Computed values

Compound, Space group, System, Method, Remark, Result
TaNbV4, F-43m, -, MS2, "doubtful: the average over energy may be far from the value at the Fermi level itself, and can even change the other way", density of states within about 0.2 eV of the Fermi energy 1.518 states/eV per atom
tetragonal Ti2InAl, I-4m2, -, PBEsol, -, electron-phonon resistivity at 300 K 32.5 μΩ cm
NiAg2, I4/mmm, -, HSE06, -, volume 15.2 Å^3/atom
PtAl4Si, P4/mmm, -, HSE12s, -, density of states within about 0.2 eV of the Fermi energy 0.211 states/eV per atom; G_H 62.25 GPa; Young's modulus (Voigt–Reuss–Hill average) 158.0 GPa; elastic modulus C11 194.9 GPa; elastic modulus C12 74.48 GPa; elastic modulus C13 80.85 GPa
Al8CuIr3, P422, -, PBEsol, -, density of states within about 0.4 eV of the Fermi energy 0.434 states/eV per atom; G_H 42.34 GPa; Young's modulus (Voigt–Reuss–Hill average) 114.4 GPa; maximum phonon frequency at Γ (simulation cell) 382.3 cm-1; VRH Poisson's ratio 0.351
tetragonal Y2La4Pd3Pt3, I4/mmm, -, PET-MAD-S 1.6 (machine-learned potential), -, bulk elastic modulus 87 GPa
tetragonal LaZr2Ir2, I4/mmm, at 2 GPa, LDA, -, density of states within about 0.2 eV of the Fermi energy 0.741 states/eV per atom
Ti2InGa, P4/mmm, -, HSE06, -, volume 17.1 Å^3/atom